Computed values

According to RPBE//r2SCAN+rVV10, initially clean Ir(111) after adsorption of 7.9 S atoms per nm² (0.76 nm² surface cell) (remark: r2SCAN+rVV10 missed its lab check on level shifts) has a work function (WF) of 4.44 eV and a Δφ vs. the unmodified surface of -0.92 eV. According to rev-vdW-DF2, H adatom overlayer on Al/Ir-terminated IrAl(110) (surface cell area 1.02 nm²) has a work function at a coverage of 7.8 per nm² of 5.13 eV, a q_Bader per adsorbate (average, 7.8 nm⁻²) of -0.15 e, a work function at a coverage of 11.7 per nm² of 4.78 eV, a q_Bader per adsorbate (average, 11.7 nm⁻²) of -0.18 e, a work function at a coverage of 13.7 per nm² of 4.36 eV and a q_Bader per adsorbate (average, 13.7 nm⁻²) of -0.20 e. At the rev-vdW-DF2 level, an adlayer of acac on Ni-terminated δ-Ni2Si(100) (axes b < a < c) (1.05 nm² cell, acac: acetylacetonate) shows a work function at a coverage of 3.8 per nm² of 3.09 eV and a q_Bader per adsorbate (average, 3.8 nm⁻²) of -0.69 e. According to rev-vdW-DF2, an adlayer of iPr-amd on Ni/Si-terminated NiSi(111) (1.54 nm² cell, iPr-amd: N,N'-diisopropylacetamidinate) has a work function at a coverage of 2.6 per nm² of 3.95 eV and a q_Bader per adsorbate (average, 2.6 nm⁻²) of -0.76 e. At the RPBE on rescaled r2SCAN geometries level, a freestanding [100]-oriented nanowire, 0.49 nm in diameter, of tetragonal tantalum phosphide (space group #109) (4-atom Ta2P2 repeat unit) (remark: this method missed its lab check on elements' work functions; counted from a Fermi level inside its gap) shows a WF of 4.06 eV. According to r2SCAN+rVV10, an Rh(111) substrate with a pseudomorphic Co coating (3-monolayer film) (remark: the slab's magnetism may be an artefact) has a work function (WF) of 4.49 eV, a nearest-neighbor distance from the first layer to substrate Rh of 2.55 Å, a q_Bader per atom (first layer) of 0.17 e, a surface-layer spin moment per atom, magnitude, from Hirshfeld analysis of 1.98 μB and an Ed − EF of the surface layer of -1.81 eV. At the rev-vdW-DF2 level, an atomic I adlayer on Mo/N-terminated β-Mo2N(001) (surface cell area 1.08 nm²) shows a work function at a coverage of 3.7 per nm² of 4.09 eV, a q_Bader per adsorbate (average, 3.7 nm⁻²) of -0.41 e, a work function at a coverage of 4.6 per nm² of 4.14 eV, a q_Bader per adsorbate (average, 4.6 nm⁻²) of -0.40 e, a work function at a coverage of 5.6 per nm² of 4.16 eV and a q_Bader per adsorbate (average, 5.6 nm⁻²) of -0.40 e. According to r2SCAN meta-GGA, a freestanding [100]-oriented nanowire, 0.75 nm in diameter, of orthorhombic titanium disilicide (space group #70) (axes chosen so that a < b < c, 15-atom Ti5Si10 repeat unit) (remark: this method missed its lab check on elements' work functions; partly reconstructed from the ideal cut) has a WF of 4.41 eV. At the rev-vdW-DF2 level, Mo(110) slab with a CO adsorbate layer (surface cell area 1.12 nm²) shows a work function at a coverage of 7.1 per nm² of 6.35 eV, a q_Bader per adsorbate (average, 7.1 nm⁻²) of -0.63 e, a work function at a coverage of 8.9 per nm² of 6.42 eV, a q_Bader per adsorbate (average, 8.9 nm⁻²) of -0.49 e, a work function at a coverage of 10.7 per nm² of 6.63 eV and a q_Bader per adsorbate (average, 10.7 nm⁻²) of -0.40 e. According to r2SCAN+rVV10, an Mo(100) substrate with a pseudomorphic Pb coating (3-monolayer film) (remark: the slab's magnetism may be an artefact) has a work function (WF) of 3.94 eV, a nearest-neighbor distance from the first layer to substrate Mo of 3.03 Å, a q_Bader per atom (first layer) of -0.15 e and a surface-layer spin moment per atom, magnitude, from Hirshfeld analysis of 0.00 μB. According to rev-vdW-DF2, CHC adlayer on the Al-terminated Al3Ti (110) facet (surface cell area 1.4 nm²) (remark: the surface itself rearranges; at best metastable in rev-vdW-DF2; may be far too high, as forms that rebuild the surface were set aside) has a work function at a coverage of 12.9 per nm² of 3.13 eV. At the r2SCAN meta-GGA level, a substrate-free layer, 2.95 nm thick, parallel to the (110) plane of cubic rhodium aluminide (space group #221) (14 monolayers) (remark: this method missed its lab check on elements' work functions) shows a WF of 4.94 eV. At the rev-vdW-DF2 level, Cp/W(110) (surface cell area 1.78 nm²) shows a work function at a coverage of 2.2 per nm² of 3.62 eV, a q_Bader per adsorbate (average, 2.2 nm⁻²) of -1.16 e, a work function at a coverage of 2.8 per nm² of 3.55 eV, a q_Bader per adsorbate (average, 2.8 nm⁻²) of -1.22 e, a work function at a coverage of 3.4 per nm² of 3.50 eV and a q_Bader per adsorbate (average, 3.4 nm⁻²) of -1.21 e. At the r2SCAN+rVV10 level, an W(110) substrate with a pseudomorphic Nb coating (1 ML film) shows a work function (WF) of 4.71 eV, a nearest-neighbor distance from the first layer to substrate W of 2.76 Å, a q_Bader per atom (first layer) of 0.17 e, a surface-layer spin moment per atom, magnitude, from Hirshfeld analysis of 0.00 μB and an Ed − EF of the surface layer of 0.80 eV. At the rev-vdW-DF2 level, atomic iodine adsorbed as a layer on Rh(111) (surface cell area 1.01 nm²) shows a work function at a coverage of 1.0 per nm² of 5.07 eV, a q_Bader per adsorbate (average, 1.0 nm⁻²) of -0.01 e, a work function at a coverage of 2.0 per nm² of 4.80 eV, a q_Bader per adsorbate (average, 2.0 nm⁻²) of -0.03 e, a work function at a coverage of 3.0 per nm² of 4.59 eV and a q_Bader per adsorbate (average, 3.0 nm⁻²) of -0.04 e. At the r2SCAN+rVV10 level, an Hf(0001) substrate with a pseudomorphic V coating (1 ML film) (remark: the slab's magnetism may be an artefact) shows a work function (WF) of 3.38 eV, a nearest-neighbor distance from the first layer to substrate Hf of 2.76 Å, a surface-layer spin moment per atom, magnitude, from Hirshfeld analysis of 2.55 μB and an Ed − EF of the surface layer of 0.96 eV.